Within r2SCAN+rVV10//rev-vdW-DF2, the reaction CH3C(CH3)N* + O* → CH3C(CH2)N* + OH* on W(110) (remark: not checked against measurements) is found to have a reaction energy relative to isolated adsorbed species, without coadsorbate interactions of 0.51 eV. The reaction BuCCH → C6H9* + H* (by C-H scission, opening one of the surface's Si-N bonds; BuCCH = 1-hexyne) on amorphous Si3N4 film surface with NH2 and NH site densities of 4.3 and 4.3 nm⁻², respectively (1.16 nm² periodic slab model) was studied in r2SCAN+rVV10 (remark: its edge-sharing tetrahedra may be unusually reactive; one patch of a glass that a learned potential made; the slab has a lower form), where its length of the new H-N bond in the product equals 1.01 angstrom and its length of the new C-Si bond in the product equals 1.85 angstrom. Within DFT (r2SCAN), Be-site Mo in wurtzite beryllium oxide (remark: the spin is unsure) is found to have a number of unpaired electrons in the +4 charge state of 0.0, a number of unpaired electrons in the +3 charge state of 1, a number of unpaired electrons in the +2 charge state of 2, a number of unpaired electrons in the -1 charge state of 5, a number of unpaired electrons in the -2 charge state of 2 and a number of unpaired electrons in the -3 charge state of 1. CaRh2Si2 in I4/mmm (r²SCAN geometry) was studied in HSE06 + Boltzmann transport with a constant mean free path (remark: the same calculation in r2SCAN missed its lab check; the mean Hall coefficient's sign depends on the scattering that is assumed), where its ordinary Hall effect (OHE) coefficient in a weak a-axis magnetic field at 295 K (negative for electrons) equals 1.95 ×10⁻¹⁰ m³/C, its weak-field ordinary Hall constant at 295 K for a c-axis field (positive if hole-like) equals -2.38 ×10⁻¹⁰ m³/C and its orientationally averaged weak-field ordinary Hall coefficient at 295 K equals 0.510 ×10⁻¹⁰ m³/C. Within harmonic transition-state theory on rev-vdW-DF2, CHCCCHCHC(ads) → CHCHCCCH(ads) + C(ads) on mixed-terminated (Ni/Si) NiSi(111) (remark: this method missed its lab check on barriers; the surface itself rearranges) is found to have a log10(k_rev/s⁻¹) at 300 °C, per site at unit coverages of 2.3. Within LC-ωPBE-D3(BJ)/SMD//B3LYP-D4, the aqueous cleavage of the Ga-As bond of Ga(OH)2(H2O)-AsH2 (a cluster model of GaAs) by OH⁻ (3 further explicit waters, etchant at 1 mol/L, hydrolysis) (remark: this method missed its lab check; the metal has fewer neighbors than in many solids, so may react far more easily than its film; the metal may hold too few waters; ωB97M-V's barriers on metals are below measured ones) is found to have an overall free-energy barrier ΔG‡ (25 °C, largest climb from the reactants or any earlier minimum) of 85.3 kJ mol⁻¹ and a per-bond log10 TST rate (rate in s⁻¹) for 1 M etchant at T = 25 °C of -2.2. Within B2GP-PLYP-D3(BJ)//ωB97X-D3(BJ), gaseous RhCp(N2) (name: (cyclopentadienyl)(dinitrogen)rhodium) (remark: not checked against measurements; a ground state's spin is unsure; spin-contaminated) is found to have a vertical IP of 6.70 eV. Zr2Al4C5 in R-3m (r2SCAN structure) was studied in DFT (r2SCAN), where its ρλ along the a axis at constant λ equals 30.1 ×10⁻¹⁶ Ω m², its c-axis ρ₀λ figure of merit in the constant-mean-free-path approximation equals 113 ×10⁻¹⁶ Ω m² and its ρλ product (constant mean free path, from the direction-averaged conductivity) equals 39.9 ×10⁻¹⁶ Ω m². Within transition-state theory with Eckart tunneling on ωB97M-V//ωB97X-D3(BJ), the vapor-phase abstraction reaction of ScBr3 with hydrogen atoms producing ScBr2 and HBr (remark: not checked against measurements; in ωB97M-V at 300 °C it's limited by the products' separation, so only an upper bound; overstated, as the saddle lies below the reactants) is found to have a log₁₀ of the rate coefficient in cm³ molecule⁻¹ s⁻¹ at 100 °C in the high-pressure limit of -14.0, a log₁₀ of the rate coefficient in cm³ molecule⁻¹ s⁻¹ at 200 °C in the high-pressure limit of -12.6, a log₁₀ of the rate coefficient in cm³ molecule⁻¹ s⁻¹ at 300 °C in the high-pressure limit of -11.8 and a log₁₀ of the rate coefficient in cm³ molecule⁻¹ s⁻¹ at 400 °C in the high-pressure limit of -11.1. a wurtzite-phase Al0.67Sc0.33N(0001) layer between two aluminum (111) contacts held at the same potential (8 cation planes thick, ordered alloy with zigzag chains of the rarer cation, fcc Al strained to fit the film, abrupt single-domain model, with 1 N removed and 1 O added for each outermost cation at its top interface, polarized away from the top interface) was studied in r2SCAN+rVV10 (remark: not checked against measurements; an electrode reconstructed in the reference capacitor), where its top-interface n-type SBH change from its stoichiometric value equals -0.35 eV. Within RPBE, H hopping between interstitial positions in hcp titanium (path: the lowest for long-range travel) is found to have a barrier height for migration of 0.46 eV. Within ωB97M-V//r2SCAN+rVV10, the reaction O-H* + Ru(dmpd)2 → O-Ru(dmpd)* + Hdmpd (Ru(dmpd)2 = bis(2,4-dimethylpentadienyl)ruthenium) on methylated amorphous SiO2 (a model of SiOCH), with 2.8 Si-CH3 and 1.4 OH per nm² (1.45 nm² cell) (remark: r2SCAN+rVV10 missed its lab check on barriers; one patch of a glass that a learned potential made; the saddle may be that of another motion; the slab may have a lower form) is found to have an activation barrier from the adsorbed state of 1.49 eV and a transition-state energy relative to the separated reactants of 0.41 eV. Al on Ga's site in zinc-blende GaP in F-43m (with the pure elements as reservoirs) was studied in hybrid DFT (HSE06) (remark: not checked against measurements), where its E_form (E_F at midgap) equals -0.41 eV, its thermodynamically stable charge state at E_F = E_VBM + E_g/2 equals 0.00 e and its energy of formation for net charge 0 with the electron chemical potential at the VBM equals -0.41 eV. Within DFT (r2SCAN), an O atom (bonded to 1 In, 1 Ga and 1 Zn; 3.10 Å from the defect) at an O vacancy holding one H (charge -1; as H on metal; the missing O was bonded to 3 In and 1 Zn; nearest metals Zn at 1.9 Å, In at 2.2 Å, In at 2.2 Å, In at 2.8 Å and Zn at 3.5 Å) in amorphous In-Ga-Zn oxide (In:Ga:Zn = 2:1:1) (remark: not checked against measurements; a learned potential made the glass; it may ionize in a larger cell; metals trap two of the electrons, and in HSE06 such forms are almost never as stable as charge +1; without the cell's charged background, about 0.2 eV higher per unit of positive charge; with the core hole its sign may differ) is found to have an initial-state contribution to the O 1s binding energy shift from the average over O atoms in the defect-free film of -0.01 eV and an initial-state contribution to the O 1s binding energy shift, referenced to the same atom with no defect present of -0.06 eV. Within hybrid DFT (HSE06), an O vacancy (charge +1; the missing O was bonded to 2 In and 1 Zn; nearest metals Zn at 1.7 Å, In at 1.8 Å, In at 2.3 Å, In at 3.3 Å and Zn at 3.6 Å) in amorphous indium zinc oxide with an atomic In:Zn ratio of 1:2 (remark: not checked against measurements; a learned potential made the glass) is found to have an E(q) − [E(q+1) + E(q−1)]/2 (positive means charge state q is never stable) of 1.23 eV. The reaction [C4H10N]* + HfCl4 → Cl* + [C4H10N]HfCl3 at a full inhibitor layer of butylamine (bound by BuNH2 + OH* → C4H10N* + H2O; 4.2 per nm²) on OH-terminated amorphous HfO2 (6.7 OH nm⁻²) (1.19 nm² supercell, gas pressure 10 Pa) was studied in transition-state theory on HSE06-D3(BJ)//r2SCAN+rVV10 (remark: not checked against measurements; one patch of a glass that a learned potential made; with estimated vibrations), where its log10 of the rate constant from the adsorbed state in s⁻¹ at 250 °C equals 4.8.